{"compound": "gaseous IrF(CO)", "system": "name: carbonylfluoroiridium", "method": "binary-encounter-Bethe (BEB) theory on G0W0 levels//ωB97X-D3(BJ)", "remark": "not checked against measurements", "rate coefficient for ionization by electron impact (Maxwell–Boltzmann distribution, k_BT_e = 2 eV) [m³/s]": 2.2e-16, "rate coefficient for ionization by electron impact (Maxwell–Boltzmann distribution, k_BT_e = 3 eV) [m³/s]": 1.9e-15, "rate coefficient for ionization by electron impact (Maxwell–Boltzmann distribution, k_BT_e = 5 eV) [m³/s]": 1.3e-14, "rate coefficient for ionization by electron impact (Maxwell–Boltzmann distribution, k_BT_e = 10 eV) [m³/s]": 6.7e-14}
{"compound": "an N vacancy with added F near the interface of SiO2 on the polar faces of GaN", "system": "5.9 Å into the GaN from interface 2, the N face, (000-1), of GaN against SiO2", "method": "HISS", "remark": "one site in one model; not checked against measurements", "F binding energy at fixed charge state q = +2 (free-atom reference, positive = bound) [eV]": 6.49, "F binding energy at fixed charge state q = +1 (free-atom reference, positive = bound) [eV]": 3.84, "F binding energy at fixed charge state q = 0 (free-atom reference, positive = bound) [eV]": 4.42, "binding energy with respect to free atomic fluorine for a mid-gap Fermi level in GaN (positive means favourable) [eV]": 5.23, "Eb vs. free F atom (EF = Ec of GaN, > 0 if bound) [eV]": 3.96}
{"compound": "near-interfacial V_O in an amorphous La₂O₃/SiO₂ bilayer, both layers amorphous", "system": "5.9 Å into the amorphous SiO2 from interface 1, total charge 0, reaction: Si-Si + HF → Si-F + H-Si", "method": "hybrid DFT (HSE06)", "remark": "one path at one site in one model; an end point may not be fully relaxed; not checked against measurements", "initial-state energy, EIS, with the lone neutral site and HF in the gas phase as the energy zero [eV]": -0.13, "apparent activation energy relative to the separated neutral site and gas-phase HF [eV]": 0.91, "final-state energy, EFS, with the bare neutral site and HF in the gas phase as the energy zero [eV]": -1.79}
{"compound": "otherwise Cl-terminated Ge(001)-(2×1)", "system": "reaction SbH3(g) → SbH2* + H* (dissociative adsorption) at the two atoms of one dimer (bare Ge and bare Ge), 2.56 nm² slab cell", "method": "HSE06-D3(BJ)//r2SCAN+rVV10", "remark": "not checked against measurements", "binding energy before reaction (negative if bound) [eV]": -1.49, "E_rxn (product vs. separated reactants) [eV]": -2.32}
{"compound": "amorphous Ga-Zn oxide (Ga:Zn = 2:1)", "system": "14 non-hydroxyl O atoms (those within 4 Å of the defect) at interstitial H (charge +1; as a hydroxyl; nearest metals Ga at 2.3 Å, Ga at 2.6 Å, Ga at 2.7 Å, Ga at 3.1 Å and Ga at 3.3 Å)", "method": "DFT (r2SCAN)", "remark": "not checked against measurements; a learned potential made the glass; includes a lasting rearrangement of the glass; without the cell's charged background, about 0.2 eV higher per unit of positive charge", "average initial-state O 1s BE shift vs. the same atoms in the defect-free cell [eV]": 0.22}
{"compound": "Ga₃AlP₄", "space_group": "P4̄3m, No. 215", "system": "Cu_Al center, alloy with ordered site occupancies", "method": "r2SCAN with HSE06 band edges", "remark": "less sure for a partly filled d or f shell; may be too deep; a charge may not be stable; this method missed its lab check", "(1+/0) donor level above the valence band [eV]": 0.04, "(1+/0) donor level below the conduction band [eV]": 2.24}
{"compound": "beryllium- and hafnium-codoped wurtzite GaN, with 4.17% and 4.17% of cation sites occupied, respectively", "system": "zero stress, one Ga₄₄Be₂Hf₂N₄₈ special quasirandom structure (SQS)", "method": "DFT (PBEsol)", "remark": "not checked against measurements", "a-axis lattice parameter [Å]": 3.184, "c-axis lattice parameter [Å]": 5.173}
{"compound": "rutile GeO₂", "space_group": "P4₂/mnm, No. 136", "system": "Coᵢ center", "method": "hybrid DFT (HSE06)", "remark": "a further charge may be stable; a lower state may be missing; this method missed its lab check", "maximum stable charge state, q_max [e]": 3, "lower end of the stable charge-state range [e]": 0.00}
{"compound": "bare (111)-oriented Ir", "system": "band of the scissor of CH2 bonded to C and Zn (one mode per cell) at the reacting site after the step ZnEt2 → ZnEt* + Et*, lateral cell size 1.0 nm²", "method": "DFT (PBEsol)", "remark": "such values missed their lab check in r2SCAN+rVV10; the product may have lower forms", "ν̃_harm [cm^-1]": 1377}
{"compound": "gas-phase reaction Hf(CH3O)(MeCp)2(CH3) + SiH3NHSiH3 → Hf(N(SiH3)2)(CH3O)(MeCp)2 + CH4", "system": "second reactant: a molecular model of an imide bridge; surface modeled: silicon nitride", "method": "PBE0-D3(BJ)//ωB97X-D3(BJ)", "remark": "not checked against measurements", "ΔH‡(298 K) relative to separated reactants on the singlet surface [kJ/mol]": 63.7}
{"compound": "amorphous Ga2O3", "system": "Ga atom (bonded to 5 O; 3.87 Å from the defect) at interstitial H (charge -1; as a hydroxyl; nearest metals Ga at 2.4 Å, Ga at 2.5 Å, Ga at 2.7 Å, Ga at 2.9 Å and Ga at 3.2 Å)", "method": "DFT (r2SCAN)", "remark": "not checked against measurements; a learned potential made the glass; metals trap two of the electrons; includes a lasting rearrangement of the glass; without the cell's charged background, about 0.2 eV higher per unit of positive charge; with the core hole its sign may differ", "initial-state Ga 1s binding energy relative to the average for gallium in the defect-free film [eV]": -0.79, "Ga 1s binding energy shift in the initial-state approximation, relative to the same atom without the defect [eV]": -0.85}
{"compound": "one H atom captured in an O vacancy in a-InSnZnO_x (In:Sn:Zn = 1:1:1)", "method": "DFT (r2SCAN)", "remark": "a learned potential made the glass; not checked against measurements; leaves out levels buried in the valence band; some of its traps are shallow in r2SCAN, and may ionise in a larger cell", "standard deviation over sites of the occupied Kohn-Sham defect level, charge -1 [eV]": 0.23}
{"compound": "ZnInGaO₄", "space_group": "R3m, No. 160", "system": "Co_Ga center, ordered structure, neutral charge state, 2 unpaired electrons, defect concentration 1×10²⁰ cm⁻³", "method": "r2SCAN + T-matrix and Boltzmann transport", "remark": "this method missed its lab check; leaves out scattering by the defect's spin or reorientation; the real, disordered material conducts heat much less well", "average inverse phonon lifetime due to defects at 1 THz [ns⁻¹]": 0.028, "average inverse phonon lifetime due to defects at 1.5 THz [ns⁻¹]": 0.16, "average inverse phonon lifetime due to defects at 2 THz [ns⁻¹]": 0.43}
{"compound": "wurtzite AlN", "space_group": "P6₃mc, No. 186", "system": "Co_Al center, spin magnetic moments of 5 and 4 μB in charge states +1 and 0, respectively", "method": "r2SCAN + one-dimensional multiphonon theory with HSE06 coupling", "remark": "other routes probably dominate; such values missed their lab check badly, and real capture can be far faster", "hole capture cross-section σp at room temperature via direct multiphonon emission, defect charge q = 0 before capture [cm²]": 2.5e-18}
{"compound": "HCl* dissociation to Cl* + H* on Al-terminated Al₃Ta(110) at a preadsorbed C density of 9.3 nm⁻²", "system": "simulation cell of 1.4 nm² in the surface plane", "method": "r2SCAN+rVV10//rev-vdW-DF2", "remark": "the same calculation in rev-vdW-DF2 missed its lab check on clean surfaces' barriers; the layer has a lower arrangement that the search missed; the barrier may be far too high, as the path may not begin at the reactant's lowest pose; the surface itself rearranges; the layer rearranges into a higher form than its reference, and a lower one may exist; the search may have missed a lower arrangement of the layer; may include a further rebuilding of the surface; any barrier to entering the layer is left out", "apparent activation barrier, referenced to the gas-phase reactant [eV]": -0.12}
{"compound": "hydroxylated monoclinic HfO₂(1̄11) surface (2.3 terminal OH/nm², 2.3 bridging OH/nm²)", "system": "surface Hf atom (bonded to 7 O; 1.5 Å below the adsorbate-free surface's top heavy atom) beside intact adsorbed Ti(OMe)4, θ = 0.76 nm⁻²", "method": "r2SCAN ΔSCF on r2SCAN+rVV10 geometries", "remark": "its lab check passed, but had no case like this; its calibration, in a metal, may not carry over; a bond of the surface opens; less sure for a transition metal in a compound", "BE(Hf 4f7/2) relative to E_vac of the surface prior to adsorption (single-line experimental calibration) [eV]": 21.19}
{"compound": "surface reaction CHCHCCHCHCO_ads → CHCHCCHCH_ads + CO_ads over Rh(100)", "method": "harmonic transition-state theory on r2SCAN+rVV10//rev-vdW-DF2", "remark": "the same calculation in rev-vdW-DF2 missed its lab check on barriers", "log10 of the forward rate constant in s⁻¹ at 200 °C": 7.5, "log10 of the forward rate constant in s⁻¹ at 300 °C": 8.7, "log10 of the forward rate constant in s⁻¹ at 400 °C": 9.5, "lg(k_rev/s⁻¹) at 300 °C, site-normalised, unit coverages": 2.0}
{"compound": "Al₇BN₈", "space_group": "Cm, No. 8", "system": "Ce_B center, alloy with ordered site occupancies", "method": "DD-RSH-CAM", "closest cerium–nitrogen distance, charge state +1 [Å]": 2.17, "off-center displacement of Ce (charge state +1) [Å]": 0.15, "closest cerium–nitrogen distance, charge state 0 [Å]": 2.29, "off-center displacement of Ce (charge state 0) [Å]": 0.12, "closest cerium–nitrogen distance, charge state -2 [Å]": 2.26, "off-center displacement of Ce (charge state -2) [Å]": 0.11}
{"compound": "substitutional Ga on an As site near the Al₂O₃/GaAs(001) interface with As-terminated GaAs", "system": "6.5 Å into the GaAs from interface 2, the lower As-terminated (001) face of GaAs against Al2O3, at a site bonded to 4 Ga", "method": "hybrid DFT (HSE06)", "remark": "one site in one model", "spin-only total magnetic moment of the supercell, charge state +1 [μB]": 1, "nearest-neighbor distance of the Ga atom, to Ga, charge state +1 [Å]": 2.417, "net atomic charge on the Ga atom from IAO population analysis, charge state +1 [e]": -0.03, "peak single-atom spin from Hirshfeld population analysis, on Ga, in the +1 charge state [μB]": 0.21}
{"compound": "Cu", "space_group": "Fm3̄m, No. 225", "system": "brittle cleavage along a (111) sheet of Ag solutes occupying Cu lattice sites, Γ_Ag = 18.09 nm⁻² (1 per primitive 2D cell), cell charge q = 0, cleaved between atomic planes spaced by 2.06 Å", "method": "RPBE on rescaled r2SCAN geometries", "remark": "not checked against measurements", "change in work of separation per Ag solute atom vs. the undoped crystal, without surface relaxation [eV]": -0.30, "ideal cleavage strength (rigid separation, estimated at the opening where the r2SCAN stress peaks) [GPa]": 11.2, "estimated change in peak cohesive stress (σ_max − σ_max,pure)/σ_max,pure at the r2SCAN peak-traction opening [%]": -35.1}
{"compound": "low-cristobalite SiO₂(101) (single-silanol coverage: 4.9 nm⁻²)", "system": "band of the antisymmetric Ti-O stretch of O bonded to C and Ti (mixed with the O-C stretch of CH3 bonded to O; one mode per cell) at the reacting site after the step Hf-O-H* + Ti(OMe)4 → Hf-O-Ti(OMe)3* + MeOH (earlier: HfCl4 binds at O-H and loses Cl as HCl, then H2O replaces the grafted group's Cl with OH, releasing HCl (three times)), lateral cell size 1.6 nm²", "method": "rev-vdW-DF2", "remark": "not checked against measurements; the product may have lower forms", "IR band intensity per simulation cell (electric field along the surface normal) [km/mol]": 36}
{"compound": "orthorhombic (Pca2_1) ZrO₂(111) ferroelectric capacitor with Ru(0001) electrodes at zero bias", "system": "8-cation-layer monodomain film, sharp interfaces, hcp Ru electrodes strained to the film lattice, P referenced to cubic fluorite", "method": "TASK on r2SCAN+rVV10 geometries", "remark": "the same calculation in HSE06 missed its lab check", "n-type SBH (polarization away from the interface) [eV]": 1.96, "φBn at the interface where P points from the film into the electrode [eV]": 2.24, "φBp at the interface where P points from the electrode into the film [eV]": 3.13, "hole injection barrier at the electrode to which the polarization points [eV]": 2.85}
{"compound": "amorphous oxide of In and Ga in the atomic ratio 1:2", "system": "O atom (bonded to 1 In and 2 Ga; 3.00 Å from the defect) at interstitial H (charge -1; as a hydroxyl; nearest metals Ga at 2.5 Å, In at 2.7 Å, Ga at 2.8 Å, Ga at 3.0 Å and In at 3.1 Å)", "method": "DFT (r2SCAN)", "remark": "not checked against measurements; a learned potential made the glass; metals trap two of the electrons, and in HSE06 such forms are almost never as stable as charge +1; without the cell's charged background, about 0.2 eV higher per unit of positive charge; with the core hole its sign may differ", "initial-state O 1s binding energy relative to the average for oxygen in the defect-free film [eV]": 0.16, "O 1s binding energy shift in the initial-state approximation, relative to the same atom without the defect [eV]": -0.06}
{"compound": "(Mg, Ge) co-doped layered hexagonal AlN with 4.17% Mg and 4.17% Ge on the cation sites, layers held flat", "system": "zero stress, one Al₄₄Mg₂Ge₂N₄₈ special quasirandom structure (SQS)", "method": "HSE06 on r2SCAN+rVV10 geometries", "remark": "this method missed its lab check", "calculated band gap (counting any defect levels) [eV]": 4.11}